DFT results

slab model of the orthorhombic Pca21 HfO2 (011) surface (free-standing, 6 cation layers), 1 O²⁻ relocated to the positive face from the negative face for every 74 Å², 1 by 2 surface cell, polar direction parallel to c by PBEsol on r2SCAN+rVV10 geometries (remark: not checked against measurements; the bare film is only metastable) -> E(film with charges on its faces) − E(bare film), per charge pair -2.168 eV
wurtzite gallium mononitride (No. 186), N self-interstitial complexed with Fe on the Ga site, charge +2, spin 2, about C1 symmetry, nucleus: Ga with 4 N at 1.93 to 1.97 Å, 3.19 Å from the atom with the most spin by DD-PBE0 on HSE06 geometries (remark: may be spin-contaminated; the isotropic part lacks core polarization) -> ⁶⁹Ga isotropic hyperfine coupling 9.14 MHz, b(⁶⁹Ga) (axial hf term, A∥ = a + 2b) 1.27 MHz
non-crystalline In-Zn oxide of metal composition In:Zn = 1:1, O atom (bonded to 1 In and 3 Zn; 2.55 Å from the defect) at an O vacancy with one H 2.3 Å away (charge -1; as H on metal; the missing O was bonded to 1 In and 3 Zn; the metals nearest to the vacant site are In at 1.9 Å, Zn at 2.0 Å, Zn at 2.2 Å, Zn at 2.2 Å and In at 3.0 Å) by LAK on r2SCAN geometries (remark: such values missed their lab check; a learned potential made the glass; it may ionize in a larger cell; metals trap two of the electrons, and in HSE06 such forms are almost never as stable as charge +1) -> electric quadrupole coupling constant C_Q of the O-17 nucleus 2.96 MHz
an extra Ge atom in amorphous Ti42Si8N50, relaxed from the largest voids, mean over sites by RPBE on r2SCAN geometries (remark: the same calculation in r2SCAN missed its lab check; a learned potential made the glass; the glass settled further at some sites; other atoms move most in some hops; single hops understate the barrier to diffusion) -> minimum migration energy for one hop 1.56 eV
polar orthorhombic (Pca21) Hf0.5Zr0.5O2 with La on 9.38% of the cation sites and V on 9.38% of the cation sites, at zero stress, single quasirandom Hf13Zr13La3V3O64 supercell without domain walls, tensor axes: 1 long axis, 3 along P (P = 0 in fluorite) by r2SCAN+rVV10 (remark: the polar phase is strongly distorted; functionals disagree widely) -> e33 (clamped-ion) 0.44 C m⁻², internal-relaxation part of the piezoelectric stress coefficient e33 -2.49 C m⁻²
reactant complex (RC) of the silylation IrCl3(g) + SiH2Cl2(g) → Ir(SiHCl2)Cl2(g) + HCl(g), triplet multiplicity by r2SCAN-D4//ωB97X-D3(BJ) (remark: not checked against measurements; strong spin-orbit coupling is left out) -> ΔH_298 with respect to the isolated reactants -128.2 kJ mol⁻¹
O vacancy in amorphous In2O3 (in cells of 150 atoms) by DFT-r2SCAN (remark: a learned potential made the glass; probably too shallow; leaves out levels buried in the valence band; some of its traps are shallow in r2SCAN, and may ionise in a larger cell) -> inter-site standard deviation of the occupied defect-state Kohn-Sham eigenvalue, charge 0 0.25 eV
wet H3PO4 etch of the Si-O bond in Si(CH2Cl)(CH3)2-OSiH3, a cluster representing a silylated oxide or low-k film, adduct-free direct pathway, 1 M etchant, 3 added explicit waters by ωB97M-V/SMD//B3LYP-D4 (remark: this method missed its lab check) -> electronic energy of the reactant complex relative to the isolated reactants -28.9 kJ mol⁻¹, electronic energy of the transition state relative to the separated reactants (Si-O forms, Si-O breaks and 3 H transfers) 39.6 kJ/mol, Eel(product complex) − Eel(separated reactants) -41.6 kJ mol⁻¹